HgPb3Sn2Te6 (C2/m) by DFT (r2SCAN) → mean distance from the Hg site to its 6 nearest neighbours 3.150 Å